Simulation summary

## Ta2Cr3Ni [R-3m]
RPA@PBEsol results
remark: doubtful: it includes the strain energy of another functional's geometry
formation enthalpy: -0.09 eV/atom

## Mg4Nb4FeRu3Ni4 [P-43m, no. 215]
PET-OMat-S (machine-learned potential) results
formation enthalpy: -0.12 eV/atom

## SiS2 [P-3m1], on the lattice of SiSe2
r²SCAN+D3(BJ) results
photon energy at which the absorption coefficient reaches 10 μm⁻¹: 3.666 eV
R(589 nm): 22.51 %
refractive index n (λ = 589 nm): 2.806
extinction coefficient κ (λ = 589 nm): 0.004
refractive index n (λ = 193 nm): 2.597
extinction coefficient κ (λ = 193 nm): 2.167

## SiCP2 [Pmn21, no. 31]
HSE06+D3(BJ) results
remark: doubtful
calculated E_g^dir: 0.398 eV

## HfWN2 [P-6], +1.6% biaxial strain in the (10-10) plane
HSE06 results
calculated band gap E_g: 0.00 eV

## Sn3SSeTe [Imm2, no. 44]
BLYP results
mean atomic volume: 32.5 Å³ per atom

## intermetallic Ba4CoAu [C2/m, no. 12], in the Ba4PtAu lattice
LDA results
calculated band gap E_g: 0.00 eV

## Ga4Al2As3Bi3 [P3m1, no. 156]
PET-OMAD-S (machine-learned potential) results
single-crystal elastic constant C44: 21.78 GPa
Poisson's ratio (Hill): 0.298
polycrystalline longitudinal sound velocity: 3.637 km/s
transverse wave speed c_T in a polycrystalline solid: 1.951 km/s
Debye temperature Θ_D from the average sound velocity: 216.1 K